Computed values

When SrPbV2O8 (P-3) is calculated with DFT-r2SCAN (remark: doubtful), the harmonic mean of the directional hole effective masses is 3.002 m₀.

We ran DFT-PBEsol on Y2S2Se (C2/m) and found that its harmonic mean of the directional hole effective masses is 0.437 m₀ and its relative energy vs. Immm ordering is 19.43 meV per atom.

We ran DFT-r2SCAN on Pb2Mg2SSe3 (P4mm) ((110) in-plane biaxial strain of +3%, no out-of-plane cell relaxation) and found that its harmonic mean of the directional hole effective masses is 0.286 m₀, its strain energy Es is 14.40 meV per atom and its average of the two in-plane principal stresses (tension taken as positive) is 2.705 GPa.

When C12H8AgN5O3 (C2) (under an applied pressure of 4.5 GPa) is calculated with DFT (LDA), the harmonic mean of the directional hole effective masses is 3.155 m₀.

When In2O3 (C2/m) (under an applied pressure of 10 GPa) is calculated with PBEsol+D3(BJ), the harmonic mean of the directional hole effective masses is 1.188 m₀.

When Sr3Mg2Cu2As4 (P-3m1) is calculated with r2SCAN+rVV10, the harmonic mean of the directional hole effective masses is 0.158 m₀.

When YCu2BiO2Se2 (Cm) is calculated with DFT-PBEsol, the harmonic mean of the directional hole effective masses is 0.567 m₀ and the relative energy vs. P4mm ordering is 5.173 meV per atom.

When CsKAu2Cl8 (C2) (+1.5% shear deformation between [010] and [001]) is calculated with DFT-r2SCAN (remark: doubtful), the harmonic mean of the directional hole effective masses is 4.446 m₀.

When C12H9NOS2 (P21/c) (at 1 GPa) is calculated with DFT (LDA), the harmonic mean of the directional hole effective masses is 1.745 m₀.

We ran DFT-r2SCAN on Na4GaI5 (C2/m) and found that its harmonic mean of the directional hole effective masses is 1.092 m₀.

When Rb2K2CdP2 (R-3m) is calculated with DFT-r2SCAN, the harmonic mean of the directional hole effective masses is 2.024 m₀, the Voigt–Reuss–Hill shear modulus is 7.79 GPa, the modulus of elasticity (Hill average) is 20.16 GPa, the elastic constant C11 is 28.66 GPa and the elastic constant C12 is 11.49 GPa.

We ran vdW-DF-cx on YGe3O6H3 (R3m) and found that its harmonic mean of the directional hole effective masses is 2.718 m₀.

We ran HSE06+D3 on SeS (P1) (at 1.5 GPa) (remark: doubtful) and found that its harmonic mean of the directional hole effective masses is 0.538 m₀.

We ran DFT-PBEsol on MgIn2SiN4 (I-42m) and found that its harmonic mean of the directional hole effective masses is 1.015 m₀.

We ran WC on SrAuO2 (C2/m) (-0.5% strain applied along the [010] axis) (remark: doubtful) and found that its harmonic mean of the directional hole effective masses is 1.397 m₀.

When HfPtSSe3 (Cm) is calculated with r2SCAN+D3(BJ), the harmonic mean of the directional hole effective masses is 0.813 m₀ and the median optical transition energy E_med is 3.183 eV.

We ran WC on Sr2ScO3F (P4/nmm) and found that its harmonic mean of the directional hole effective masses is 1.624 m₀.

We ran PBEsol+D3(BJ) on Na2SrSe2 (P-3m1) ((11-20) plane strained biaxially by -2%) and found that its harmonic mean of the directional hole effective masses is 0.673 m₀, its strain energy Es is 4.690 meV per atom and its average of the two in-plane principal stresses (tension taken as positive) is -1.424 GPa.

We ran DFT-PBEsol on Li4Ba2SrCaP4 (C2/m) (-1.5% uniaxial strain along [100]) and found that its harmonic mean of the directional hole effective masses is 0.222 m₀, its strain energy Es is 0.906 meV per atom and its tension-positive uniaxial stress is -0.823 GPa.

We ran DFT-r2SCAN on CaAg2SnS4 (I-42m) (remark: doubtful) and found that its harmonic mean of the directional hole effective masses is 0.785 m₀.

We ran DFT-PBEsol on NaAlSiSe4 (I-4) (remark: doubtful) and found that its harmonic mean of the directional hole effective masses is 1.307 m₀.

When Lu4Si3GeO14 (R-3m) is calculated with mBJ, the harmonic mean of the directional hole effective masses is 1.789 m₀.

When gamma-TeO2 (P212121) (-1% uniaxial strain along [001]) is calculated with DFT-PBEsol, the harmonic mean of the directional hole effective masses is 2.705 m₀, the median optical transition energy E_med is 5.879 eV, the strain energy Es is 0.285 meV per atom and the tension-positive uniaxial stress is -0.384 GPa.

We ran mBJ on AgAl3In2Se8 (P-4) and found that its harmonic mean of the directional hole effective masses is 1.185 m₀ and its median optical transition energy E_med is 6.151 eV.